Calculated properties

the gas-phase oxidative addition Ni(CO)3 + PH3 → NiH(PH2)(CO)3 | transition-state theory with Eckart tunneling on PBE0-D3(BJ)//ωB97X-D3(BJ) (remark: the same calculation in ωB97M-V missed its lab check on rates; a far lower saddle may exist; may be far slower at low pressure) | log10 of the high-pressure-limit rate constant (cm³ molecule⁻¹ s⁻¹) at 100 °C: -27.6 | log10 of the high-pressure-limit rate constant (cm³ molecule⁻¹ s⁻¹) at 200 °C: -24.6 | log10 of the high-pressure-limit rate constant (cm³ molecule⁻¹ s⁻¹) at 300 °C: -22.5 | log10 of the high-pressure-limit rate constant (cm³ molecule⁻¹ s⁻¹) at 400 °C: -21.1
gas-phase formation of SiHCl2CH3 and Ga(CH3)2Cl from SiHCl3 and Ga(CH3)3 via ligand exchange | transition-state theory with Eckart tunneling on PBE0-D3(BJ)//ωB97X-D3(BJ) (remark: not checked against measurements) | log10 of the high-pressure-limit rate constant (cm³ molecule⁻¹ s⁻¹) at 100 °C: -27.6 | log10 of the high-pressure-limit rate constant (cm³ molecule⁻¹ s⁻¹) at 200 °C: -25.0 | log10 of the high-pressure-limit rate constant (cm³ molecule⁻¹ s⁻¹) at 300 °C: -23.3 | log10 of the high-pressure-limit rate constant (cm³ molecule⁻¹ s⁻¹) at 400 °C: -22.0
gas-phase conversion of RuF5 to Ru(CH3O)F4 via protonolysis by CH3OH with release of HF | transition-state theory with Eckart tunneling on ωB97M-V//ωB97X-D3(BJ) (remark: this method missed its lab check on rates; in ωB97M-V at 300 °C it's limited by collisions, so only an upper bound; overstated, as the saddle lies below the reactants) | log10 of the high-pressure-limit rate constant (cm³ molecule⁻¹ s⁻¹) at 100 °C: -9.4 | log10 of the high-pressure-limit rate constant (cm³ molecule⁻¹ s⁻¹) at 200 °C: -9.3 | log10 of the high-pressure-limit rate constant (cm³ molecule⁻¹ s⁻¹) at 300 °C: -9.3 | log10 of the high-pressure-limit rate constant (cm³ molecule⁻¹ s⁻¹) at 400 °C: -9.3
the gas-phase ligand exchange Si(CH2CH3)(CH3)3 + Zn(C2H5)2 → Si(CH2CH3)2(CH3)2 + Zn(C2H5)(CH3) | transition-state theory with Eckart tunneling on PBE0-D3(BJ)//ωB97X-D3(BJ) (remark: not checked against measurements) | log10 of the high-pressure-limit rate constant (cm³ molecule⁻¹ s⁻¹) at 100 °C: -45.4 | log10 of the high-pressure-limit rate constant (cm³ molecule⁻¹ s⁻¹) at 200 °C: -39.3 | log10 of the high-pressure-limit rate constant (cm³ molecule⁻¹ s⁻¹) at 300 °C: -35.4 | log10 of the high-pressure-limit rate constant (cm³ molecule⁻¹ s⁻¹) at 400 °C: -32.6
gas-phase conversion of Mo(CH3O)2Cl3 to Mo(CH3O)3Cl2 via protonolysis by CH3OH with release of HCl | transition-state theory with Eckart tunneling on PBE0-D3(BJ)//ωB97X-D3(BJ) (remark: the same calculation in ωB97M-V missed its lab check on rates; overstated, as the saddle lies below the reactants) | log10 of the high-pressure-limit rate constant (cm³ molecule⁻¹ s⁻¹) at 100 °C: -13.5 | log10 of the high-pressure-limit rate constant (cm³ molecule⁻¹ s⁻¹) at 200 °C: -13.8 | log10 of the high-pressure-limit rate constant (cm³ molecule⁻¹ s⁻¹) at 300 °C: -14.0 | log10 of the high-pressure-limit rate constant (cm³ molecule⁻¹ s⁻¹) at 400 °C: -14.0
homogeneous gas reaction RuOF4 + SiF2 → RuO(SiF3)F3 (bond insertion) | transition-state theory with Eckart tunneling on PW6B95-D3(BJ)//ωB97X-D3(BJ) (ωB97X-V for some structures) (remark: the same calculation in ωB97M-V missed its lab check on rates; overstated, as the saddle lies below the reactants; may be far slower at low pressure) | log10 of the high-pressure-limit rate constant (cm³ molecule⁻¹ s⁻¹) at 100 °C: -13.6 | log10 of the high-pressure-limit rate constant (cm³ molecule⁻¹ s⁻¹) at 200 °C: -13.7 | log10 of the high-pressure-limit rate constant (cm³ molecule⁻¹ s⁻¹) at 300 °C: -13.7 | log10 of the high-pressure-limit rate constant (cm³ molecule⁻¹ s⁻¹) at 400 °C: -13.8
RhCl3 + H2S → RhH(SH)Cl3 (gas phase, oxidative addition) | transition-state theory with Eckart tunneling on CCSD(T)//ωB97X-D3(BJ) (remark: the same calculation in ωB97M-V missed its lab check on rates; a ground state's spin is unsure; a large T1 diagnostic; needs a change of spin, so may be far slower; another path, which needs no crossing of spins, may set the rate; may be far slower at low pressure; its basis overbinds saddles with such heavy atoms, so the barrier is probably too low) | log₁₀ k∞ at 100 °C (triplet PES, k∞ in cm³ molec⁻¹ s⁻¹): -14.4 | log₁₀ k∞ at 200 °C (triplet PES, k∞ in cm³ molec⁻¹ s⁻¹): -14.1 | log₁₀ k∞ at 300 °C (triplet PES, k∞ in cm³ molec⁻¹ s⁻¹): -13.8 | log₁₀ k∞ at 400 °C (triplet PES, k∞ in cm³ molec⁻¹ s⁻¹): -13.6
gas-phase formation of Ti(CH3)2I2 and Al(CH3)2I from Ti(CH3)I3 and Al(CH3)3 via ligand exchange | transition-state theory with Eckart tunneling on ωB97M-V//ωB97X-D3(BJ) (remark: not checked against measurements; a lower saddle may exist; overstated, as the saddle lies below the reactants) | log10 of the high-pressure-limit rate constant (cm³ molecule⁻¹ s⁻¹) at 100 °C: -14.9 | log10 of the high-pressure-limit rate constant (cm³ molecule⁻¹ s⁻¹) at 200 °C: -14.9 | log10 of the high-pressure-limit rate constant (cm³ molecule⁻¹ s⁻¹) at 300 °C: -14.9 | log10 of the high-pressure-limit rate constant (cm³ molecule⁻¹ s⁻¹) at 400 °C: -14.9
the gas-phase protolysis TaBr5 + H2O2 → Ta(OOH)Br4 + HBr | transition-state theory with Eckart tunneling on ωB97M-V//ωB97X-D3(BJ) (remark: this method missed its lab check on rates) | log10 of the high-pressure-limit rate constant (cm³ molecule⁻¹ s⁻¹) at 100 °C: -16.3 | log10 of the high-pressure-limit rate constant (cm³ molecule⁻¹ s⁻¹) at 200 °C: -15.8 | log10 of the high-pressure-limit rate constant (cm³ molecule⁻¹ s⁻¹) at 300 °C: -15.5 | log10 of the high-pressure-limit rate constant (cm³ molecule⁻¹ s⁻¹) at 400 °C: -15.2
gas-phase conversion of SiH2IOH to SiH2(OH)2 via protonolysis by H2O with release of HI | transition-state theory with Eckart tunneling on CCSD(T)//ωB97X-D3(BJ) (remark: the same calculation in ωB97M-V missed its lab check on rates; its basis overbinds saddles with such heavy atoms, so the barrier is probably too low) | log10 of the high-pressure-limit rate constant (cm³ molecule⁻¹ s⁻¹) at 100 °C: -21.5 | log10 of the high-pressure-limit rate constant (cm³ molecule⁻¹ s⁻¹) at 200 °C: -19.9 | log10 of the high-pressure-limit rate constant (cm³ molecule⁻¹ s⁻¹) at 300 °C: -18.8 | log10 of the high-pressure-limit rate constant (cm³ molecule⁻¹ s⁻¹) at 400 °C: -18.0
gas-phase abstraction Cu(P(CH3)3)(acac) + Cl → Cu(CH3C(O)CHC(CH2)O)(P(CH3)3) + HCl, acac: acetylacetonate | transition-state theory with Eckart tunneling on r2SCAN-D4//ωB97X-D3(BJ) (remark: not checked against measurements; overstated, as the saddle lies below the reactants; the pair may be trapped as a complex) | log10 of the high-pressure-limit rate constant (cm³ molecule⁻¹ s⁻¹) at 100 °C: -9.4 | log10 of the high-pressure-limit rate constant (cm³ molecule⁻¹ s⁻¹) at 200 °C: -9.3 | log10 of the high-pressure-limit rate constant (cm³ molecule⁻¹ s⁻¹) at 300 °C: -9.3 | log10 of the high-pressure-limit rate constant (cm³ molecule⁻¹ s⁻¹) at 400 °C: -9.3
gas-phase protolysis Ti(N(CH3)2)3Cp + CH3OH → Ti(N(CH3)2)2(CH3O)Cp + HN(CH3)2 | transition-state theory with Eckart tunneling on PBE0-D3(BJ)//ωB97X-D3(BJ) (remark: the same calculation in ωB97M-V missed its lab check on rates) | log10 of the high-pressure-limit rate constant (cm³ molecule⁻¹ s⁻¹) at 100 °C: -19.0 | log10 of the high-pressure-limit rate constant (cm³ molecule⁻¹ s⁻¹) at 200 °C: -18.4 | log10 of the high-pressure-limit rate constant (cm³ molecule⁻¹ s⁻¹) at 300 °C: -17.9 | log10 of the high-pressure-limit rate constant (cm³ molecule⁻¹ s⁻¹) at 400 °C: -17.5
protolysis reaction Ta(CH3)3Cl2(g) + CH3C(O)OH(g) → Ta(CH3C(O)O)(CH3)3Cl(g) + HCl(g) | transition-state theory with Eckart tunneling on ωB97M-V//ωB97X-D3(BJ) (remark: this method missed its lab check on rates) | log10 of the high-pressure-limit rate constant (cm³ molecule⁻¹ s⁻¹) at 100 °C: -14.9 | log10 of the high-pressure-limit rate constant (cm³ molecule⁻¹ s⁻¹) at 200 °C: -15.0 | log10 of the high-pressure-limit rate constant (cm³ molecule⁻¹ s⁻¹) at 300 °C: -15.0 | log10 of the high-pressure-limit rate constant (cm³ molecule⁻¹ s⁻¹) at 400 °C: -14.9
gas-phase conversion of SiH2I2 to SiHI2OOH via protonolysis by H2O2 with release of H2 | transition-state theory with Eckart tunneling on CCSD(T)//ωB97X-D3(BJ) (remark: the same calculation in ωB97M-V missed its lab check on rates; its basis overbinds saddles with such heavy atoms, so the barrier is probably too low) | log10 of the high-pressure-limit rate constant (cm³ molecule⁻¹ s⁻¹) at 100 °C: -33.6 | log10 of the high-pressure-limit rate constant (cm³ molecule⁻¹ s⁻¹) at 200 °C: -29.7 | log10 of the high-pressure-limit rate constant (cm³ molecule⁻¹ s⁻¹) at 300 °C: -27.0 | log10 of the high-pressure-limit rate constant (cm³ molecule⁻¹ s⁻¹) at 400 °C: -25.0
the gas-phase ligand exchange Pt(acac)2 + SiH(CH3)3 → PtH(acac) + Si(CH3)3(OC(CH3)(CHC(CH3)(O))), acac: acetylacetonate | transition-state theory with Eckart tunneling on PBE0-D3(BJ)//ωB97X-D3(BJ) (remark: not checked against measurements) | log10 of the high-pressure-limit rate constant (cm³ molecule⁻¹ s⁻¹) at 100 °C: -27.9 | log10 of the high-pressure-limit rate constant (cm³ molecule⁻¹ s⁻¹) at 200 °C: -25.0 | log10 of the high-pressure-limit rate constant (cm³ molecule⁻¹ s⁻¹) at 300 °C: -23.1 | log10 of the high-pressure-limit rate constant (cm³ molecule⁻¹ s⁻¹) at 400 °C: -21.7
gas-phase silylation reaction HfI4 + SiH2Cl2 → Hf(SiHCl2)I3 + HI | transition-state theory with Eckart tunneling on r2SCAN-D4//ωB97X-D3(BJ) (remark: not checked against measurements) | log10 of the high-pressure-limit rate constant (cm³ molecule⁻¹ s⁻¹) at 100 °C: -39.4 | log10 of the high-pressure-limit rate constant (cm³ molecule⁻¹ s⁻¹) at 200 °C: -34.1 | log10 of the high-pressure-limit rate constant (cm³ molecule⁻¹ s⁻¹) at 300 °C: -30.6 | log10 of the high-pressure-limit rate constant (cm³ molecule⁻¹ s⁻¹) at 400 °C: -28.1